Simulation summary

L12 AlPt₃, Ge at the Al position, 1 out of 8 by HSE06 => mean density of states in a window of roughly ±0.4 eV centred on E_F 0.468 states/eV per atom